Computed values

Within r2SCAN+U, Ca(VO)$_{2}$(PO$_{4}$)$_{2}$ in Fdd2 is found to have a density of 3.63 g/cm³ and an energy above competing phases of -18 meV/atom.
BiZnO3 in R3 was studied in r2SCAN, where its density equals 8.44 g/cm³, its energy above competing phases equals 116 meV/atom and its cohesive energy equals 3.65 eV/atom.
Within r2SCAN, YFe$_{2}$B$_{2}$ in I4/mmm is found to have a density of 6.19 g/cm³, an energy above competing phases of 48 meV/atom, a cohesive energy of 5.51 eV/atom and a states at Fermi level of 0.33 per eV per atom.
Ta2Se in P4/nmm was studied in rev-vdW-DF2, where its density equals 12.92 g/cm³, its energy above competing phases equals -10 meV/atom and its states at Fermi level equals 0.65 per eV per atom.
Within r2SCAN, Mn$_{7}$SnN$_{2}$ in P4/mmm is found to have a density of 6.71 g/cm³, an energy above competing phases of -2 meV/atom, a cohesive energy of 3.87 eV/atom and a states at Fermi level of 0.47 per eV per atom.
Within r2SCAN, Mg$_{2}$Au$_{6}$Ga in P4$_{2}$/mnm is found to have a density of 14.04 g/cm³, an energy above competing phases of 24 meV/atom, a cohesive energy of 3.35 eV/atom and a states at Fermi level of 0.22 per eV per atom.
Within r2SCAN, Na$_{2}$MgGeO$_{4}$ in Pc is found to have a density of 3.23 g/cm³, an energy above competing phases of -4 meV/atom and a cohesive energy of 4.59 eV/atom.
Within r2SCAN, SrMgCl$_{4}$ in I4$_{1}$/a is found to have a density of 2.69 g/cm³, an energy above competing phases of 26 meV/atom and a cohesive energy of 3.91 eV/atom.
Within r2SCAN, Ti$_{3}$NbAl$_{2}$ in P-3m1 is found to have a density of 4.85 g/cm³, an energy above competing phases of 1 meV/atom, a cohesive energy of 4.97 eV/atom and a states at Fermi level of 0.98 per eV per atom.
Within r2SCAN, MgBe$_{2}$N$_{2}$ in P-3m1 is found to have a density of 3.09 g/cm³, an energy above competing phases of -93 meV/atom and a cohesive energy of 4.99 eV/atom.
Ag$_{2}$CdSnTe$_{4}$ in I-4 was studied in r2SCAN+rVV10, where its density equals 5.96 g/cm³, its energy above competing phases equals 21 meV/atom and its cohesive energy equals 2.87 eV/atom.
Within r2SCAN, Zr$_{3}$TiO$_{8}$ in I-42m is found to have a density of 5.61 g/cm³, an energy above competing phases of 22 meV/atom and a cohesive energy of 7.32 eV/atom.
Heusler Au$_{2}$HfIn was studied in r2SCAN, where its density equals 14.93 g/cm³, its energy above competing phases equals 66 meV/atom, its cohesive energy equals 4.34 eV/atom and its states at Fermi level equals 0.27 per eV per atom.
ScV2O6 in Cm was studied in r2SCAN+U, where its density equals 3.35 g/cm³ and its energy above competing phases equals 54 meV/atom.
Sc$_{3}$SeS$_{2}$ in Immm was studied in r2SCAN, where its density equals 4.14 g/cm³, its energy above competing phases equals 53 meV/atom, its cohesive energy equals 5.42 eV/atom and its states at Fermi level equals 0.53 per eV per atom.
Within r2SCAN, ZnAlPS in R3m (no spin) is found to have a density of 3.21 g/cm³ and a cohesive energy of 3.71 eV/atom.
Cu$_{2}$BeSnTe$_{4}$ in I-4 was studied in r2SCAN, where its density equals 5.87 g/cm³, its energy above competing phases equals 14 meV/atom and its cohesive energy equals 3.23 eV/atom.
Within r2SCAN, TaGa in Pnma is found to have a density of 12.82 g/cm³, a cohesive energy of 5.65 eV/atom and a states at Fermi level of 0.169 per eV per atom.
alpha-LiNH2 in I-4 was studied in r2SCAN+D4, where its density equals 1.24 g/cm³ and its energy above competing phases equals -81 meV/atom. When it is measured, the density is 1.178 g/cm³ (tetragonal).
Dy$_{3}$Se$_{2}$ in R-3m was studied in r2SCAN+rVV10, where its density equals 8.33 g/cm³, its energy above competing phases equals 2 meV/atom and its states at Fermi level equals 0.49 per eV per atom.
Ag$_{2}$In$_{2}$SiSe$_{6}$ in Cc was studied in r2SCAN+rVV10, where its density equals 5.58 g/cm³, its energy above competing phases equals -19 meV/atom and its cohesive energy equals 3.49 eV/atom. In experiments on it, the density is 5.5941 g/cm³ (monoclinic, calculated from X-ray cell).
DySbTe$_{3}$ in R3m was studied in HSE06+D3, where its density equals 7.18 g/cm³ and its energy above competing phases equals 64 meV/atom.
Within r2SCAN+U, Li$_{3}$V$_{2}$(HPO$_{4}$)$_{2}$(PO$_{4}$)$_{2}$ in P1 is found to have a density of 3.04 g/cm³ and an energy above competing phases of 21 meV/atom.
CrNiAs in P-62m was studied in r2SCAN, where its density equals 7.62 g/cm³, its energy above competing phases equals -68 meV/atom, its cohesive energy equals 3.99 eV/atom and its states at Fermi level equals 0.26 per eV per atom.